At the transition-state theory on r²SCAN+rVV10 level, the reaction Si-CH3 + HF → Si-F + CH4 of one molecule with one Si-CH3 bond in porous OSG (SiCOH) with CH3/Si = 2/3 (Si₂₇C₁₈O₄₅H₅₄ cell) (for one representative 1.83 Å Si–C bond, attacked Si coordinated by 3 O and 1 C, leaving C by 3 H and 1 Si, at 110°, 110° and 112° to the breaking bond) (remark: not checked against measurements; the glass is a bond-switching model; no tunnelling or back reaction) shows a log₁₀ A (pre-exponential factor A in s⁻¹, with zero-point correction, 900 °C) of 12.4.
At the transition-state theory on r²SCAN+rVV10 level, the reaction Si-N + CH3OH → Si-OCH3 + H-N of one molecule with one Si-N bond in hydrogenated amorphous silicon carbonitride (SiCN:H) with 39% H (modelled as Si36N22C28H54) (at one 1.79 Å bond picked for a low product, with the attacked Si bonded to 4 N, and the leaving N to 3 Si at angles of 112° and 127° to the bond) (remark: not checked against measurements; the glass is a bond-switching model; no tunnelling or back reaction) shows a log₁₀ A (pre-exponential factor A in s⁻¹, with zero-point correction, 900 °C) of 10.5.
At the transition-state theory on r²SCAN+rVV10 level, the reaction Si-C + H2O → Si-OH + H-C of one molecule with one Si-C bond in amorphous SiOCN with 11 at.% H (Si₄₀O₄₀N₁₈C₁₀H₁₄ model) (attack on one representative Si center with 2 O, 1 N and 1 C neighbors, breaking its 1.88 Å bond to C with 2 H and 2 Si neighbors at 106°, 106° and 129° to that bond) (remark: not checked against measurements; the glass is a bond-switching model; no tunnelling or back reaction) shows a log₁₀ A (pre-exponential factor A in s⁻¹, with zero-point correction, 900 °C) of 12.0.
At the transition-state theory on r²SCAN+rVV10 level, the reaction B-O + NH3 → B-NH2 + H-O of one molecule with one B-O bond in BPSG oxide with atomic ratios B/Si = 3/14 and P/Si = 2/14 (simulation cell Si₂₈B₆P₄O₇₅) (attack on B with 3 O ligands, at one bond of length 1.38 Å selected for a low TS, leaving O attached to 1 B and 1 P at 140° relative to the bond) (remark: not checked against measurements; the glass is a bond-switching model; other bonds change too; no tunnelling or back reaction) shows a log₁₀ A (pre-exponential factor A in s⁻¹, with zero-point correction, 900 °C) of 13.0.
At the transition-state theory on r²SCAN+rVV10 level, the reaction Si-H + HCl → Si-Cl + H2 of one molecule with one Si-H bond in hydrogenated amorphous silicon carbide (SiC:H) with 42% H (modelled as Si40C44H60) (at one 1.51 Å bond picked as typical, with the attacked Si bonded to 1 H and 3 C, and the leaving H to 1 Si) (remark: not checked against measurements; the glass is a bond-switching model; no tunnelling or back reaction) shows a log₁₀ A (pre-exponential factor A in s⁻¹, with zero-point correction, 900 °C) of 12.5.
At the transition-state theory on r²SCAN+rVV10 level, the reaction Si-O + H2 → Si-H + H-O of one molecule with one Si-O bond in silicon oxycarbide (amorphous, 9 at% C, 0 at% H, model formula Si₄₂C₁₀O₆₄) (for one representative 1.63 Å Si–O bond, attacked Si coordinated by 4 O, leaving O by 2 Si, Si–O–Si angle 134°) (remark: not checked against measurements; the glass is a bond-switching model; no tunnelling or back reaction) shows a log₁₀ A (pre-exponential factor A in s⁻¹, with zero-point correction, 900 °C) of 12.3.
According to transition-state theory on r²SCAN+rVV10, the reaction Si-N + H2S → Si-SH + H-N of one molecule with one Si-N bond in hydrogenated amorphous silicon nitride (SiN:H) with 20% H (modelled as Si44N62H26) (at one 1.75 Å bond picked as typical, with the attacked Si bonded to 4 N, and the leaving N to 3 Si at angles of 112° and 124° to the bond) (remark: not checked against measurements; the glass is a bond-switching model; other bonds change too; the attacked bond doesn't fully break; no tunnelling or back reaction) has a log₁₀ A (pre-exponential factor A in s⁻¹, with zero-point correction, 25 °C) of 13.9, a log10 rate coefficient (s⁻¹, molecule already at the bond, 400 °C) of -25.1, a reaction rate per bond at 400 °C in equilibrium with a gas reservoir at 1 bar (log10 of the value in s⁻¹) of -40.9, a log₁₀ A (pre-exponential factor A in s⁻¹, with zero-point correction, 400 °C) of 13.2, a log10 rate coefficient (s⁻¹, molecule already at the bond, 900 °C) of -9.0 and a reaction rate per bond at 900 °C in equilibrium with a gas reservoir at 1 bar (log10 of the value in s⁻¹) of -21.6.
According to transition-state theory on r²SCAN+rVV10, the reaction Si-O + NH3 → Si-NH2 + H-O of one molecule with one Si-O bond in methylated silica glass (SiCOH) with equal numbers of methyl groups and Si atoms (simulation cell Si₂₂C₂₂O₃₃H₆₆) (site selected for a low-energy activated complex, Si–O distance 1.63 Å, first shell of 3 O and 1 C for the attacked Si and 2 Si for the leaving O, Si–O–Si = 140°) (remark: not checked against measurements; the glass is a bond-switching model; other bonds change too; rough, as the saddle's unstable mode wasn't resolved; no tunnelling or back reaction) has a log₁₀ A (pre-exponential factor A in s⁻¹, with zero-point correction, 25 °C) of 12.7, a log10 rate coefficient (s⁻¹, molecule already at the bond, 400 °C) of 5.6, a reaction rate per bond at 400 °C in equilibrium with a gas reservoir at 1 bar (log10 of the value in s⁻¹) of -3.6, a log₁₀ A (pre-exponential factor A in s⁻¹, with zero-point correction, 400 °C) of 12.5, a log10 rate coefficient (s⁻¹, molecule already at the bond, 900 °C) of 8.4 and a reaction rate per bond at 900 °C in equilibrium with a gas reservoir at 1 bar (log10 of the value in s⁻¹) of 0.0.
At the transition-state theory on r²SCAN+rVV10 level, the reaction P-O + HF → P-F + H-O of one molecule with one P-O bond in phosphosilicate glass with one P to eight Si (modelled as Si32P4O74) (at one 1.56 Å bond picked as typical, with the attacked P bonded to 4 O, and the leaving O to 1 P and 1 Si at an angle of 143° to the bond) (remark: not checked against measurements; the glass is a bond-switching model; other bonds change too; the highest of 3 saddles; the H passes by way of another atom; a higher saddle may lie on the way; no tunnelling or back reaction) shows a log₁₀ A (pre-exponential factor A in s⁻¹, with zero-point correction, 25 °C) of 12.2, a log10 rate coefficient (s⁻¹, molecule already at the bond, 400 °C) of 0.8, a reaction rate per bond at 400 °C in equilibrium with a gas reservoir at 1 bar (log10 of the value in s⁻¹) of -1.4, a log₁₀ A (pre-exponential factor A in s⁻¹, with zero-point correction, 400 °C) of 11.9, a log10 rate coefficient (s⁻¹, molecule already at the bond, 900 °C) of 5.4 and a reaction rate per bond at 900 °C in equilibrium with a gas reservoir at 1 bar (log10 of the value in s⁻¹) of 1.4.
At the transition-state theory on r²SCAN+rVV10 level, the reaction Si-OH + HF → Si-F + H2O of one molecule with one Si-OH bond in Si₃₆O₇₅H₆ model of amorphous SiO₂ with a 1:6 OH-to-Si ratio (local environment of one typical 1.61 Å bond: 4 O around the attacked Si, 1 H and 1 Si on the leaving O, whose remaining bond makes 127° with that bond) (remark: not checked against measurements; the glass is a bond-switching model; the highest of 2 saddles; no tunnelling or back reaction) shows a log₁₀ A (pre-exponential factor A in s⁻¹, with zero-point correction, 900 °C) of 11.9.
According to transition-state theory on r²SCAN+rVV10, the reaction Si-N + HBr → Si-Br + H-N of one molecule with one Si-N bond in amorphous Si2N2O (at one 1.73 Å bond picked for a low transition state, with the attacked Si bonded to 1 O and 3 N, and the leaving N to 3 Si at angles of 93° and 156° to the bond) (remark: not checked against measurements; a learned potential made the glass; the highest of 2 saddles; rough, as the saddle's unstable mode wasn't resolved; the attacked bond doesn't fully break; a higher saddle may lie on the way; no tunnelling or back reaction) has a log₁₀ A (pre-exponential factor A in s⁻¹, with zero-point correction, 900 °C) of 12.0.
According to transition-state theory on r²SCAN+rVV10, the reaction Si-O + NH3 → Si-NH2 + H-O of one molecule with one Si-O bond in a-SiO₂ (for one representative 1.63 Å Si–O bond, attacked Si coordinated by 4 O, leaving O by 2 Si, Si–O–Si angle 126°) (remark: not checked against measurements; a learned potential made the glass; other bonds change too; includes the molecule's move from another atom, where it may react more easily; no tunnelling or back reaction) has a log₁₀ A (pre-exponential factor A in s⁻¹, with zero-point correction, 25 °C) of 14.8, a log10 rate coefficient (s⁻¹, molecule already at the bond, 400 °C) of -1.3, a log₁₀ A (pre-exponential factor A in s⁻¹, with zero-point correction, 400 °C) of 13.9, a log10 rate coefficient (s⁻¹, molecule already at the bond, 900 °C) of 4.9 and a log₁₀ A (pre-exponential factor A in s⁻¹, with zero-point correction, 900 °C) of 13.6.
At the transition-state theory on r²SCAN+rVV10 level, the reaction Al-N + H2O → Al-OH + H-N of one molecule with one Al-N bond in amorphous Al3O3N (at one 1.87 Å bond picked for a low transition state, with the attacked Al bonded to 3 O and 1 N, and the leaving N to 4 Al at angles of 87°, 116° and 129° to the bond) (remark: not checked against measurements; a learned potential made the glass; other bonds change too; includes the molecule's move from another atom, where it may react more easily; rough, as the saddle's unstable mode wasn't resolved; the attacked bond doesn't fully break; no tunnelling or back reaction) shows a log₁₀ A (pre-exponential factor A in s⁻¹, with zero-point correction, 25 °C) of 14.2, a log₁₀ A (pre-exponential factor A in s⁻¹, with zero-point correction, 400 °C) of 13.6 and a log₁₀ A (pre-exponential factor A in s⁻¹, with zero-point correction, 900 °C) of 13.4.
At the transition-state theory on r²SCAN+rVV10 level, the reaction Si-C + NH3 → Si-NH2 + H-C of one molecule with one Si-C bond in bridged organosilica glass (SiCOH) with 25% CH₂ and 75% O bridges (simulated as Si₃₂C₁₆O₄₈H₃₂) (attack on Si bonded to 3 O and 1 C, cleaving one 1.84 Å bond to C that carries 2 H and 2 Si, at 106°, 111° and 117° to that bond, site chosen for low product energy) (remark: not checked against measurements; the glass is a bond-switching model; no tunnelling or back reaction) shows a log₁₀ A (pre-exponential factor A in s⁻¹, with zero-point correction, 900 °C) of 10.8.
At the transition-state theory on r²SCAN+rVV10 level, the reaction Zn-O + H2O → Zn-OH + H-O of one molecule with one Zn-O bond in amorphous InGaZnO4 (at one 1.97 Å bond picked for a low transition state, with the attacked Zn bonded to 4 O, and the leaving O to 2 Zn and 2 In at angles of 84°, 113° and 166° to the bond) (remark: not checked against measurements; a learned potential made the glass; other bonds change too; includes the molecule's move from another atom, where it may react more easily; the attacked bond doesn't fully break; no tunnelling or back reaction) shows a log₁₀ A (pre-exponential factor A in s⁻¹, with zero-point correction, 25 °C) of 14.0, a log₁₀ A (pre-exponential factor A in s⁻¹, with zero-point correction, 400 °C) of 13.3 and a log₁₀ A (pre-exponential factor A in s⁻¹, with zero-point correction, 900 °C) of 13.1.
According to transition-state theory on r²SCAN+rVV10, the reaction Si-O + HF → Si-F + H-O of one molecule with one Si-O bond in amorphous SiOₓ with x = 1.5 (modelled as Si44O66) (at one 1.65 Å bond picked for a low product, with the attacked Si bonded to 2 O and 2 Si, and the leaving O to 2 Si at an angle of 153° to the bond) (remark: not checked against measurements; the glass is a bond-switching model; no tunnelling or back reaction) has a log₁₀ A (pre-exponential factor A in s⁻¹, with zero-point correction, 25 °C) of 12.9, a log10 rate coefficient (s⁻¹, molecule already at the bond, 400 °C) of 5.5, a reaction rate per bond at 400 °C in equilibrium with a gas reservoir at 1 bar (log10 of the value in s⁻¹) of 2.0, a log₁₀ A (pre-exponential factor A in s⁻¹, with zero-point correction, 400 °C) of 12.2, a log10 rate coefficient (s⁻¹, molecule already at the bond, 900 °C) of 8.1 and a reaction rate per bond at 900 °C in equilibrium with a gas reservoir at 1 bar (log10 of the value in s⁻¹) of 3.5.